DFT results

- BaIn2 (P63/mmc, No. 194): DFT (r2SCAN) 11 component of the elastic stiffness tensor in Voigt notation 70.3 GPa, 12 component of the elastic stiffness tensor in Voigt notation 27.5 GPa, 13 component of the elastic stiffness tensor in Voigt notation 19.0 GPa, 33 component of the elastic stiffness tensor in Voigt notation 43.3 GPa, 44 component of the elastic stiffness tensor in Voigt notation 35.6 GPa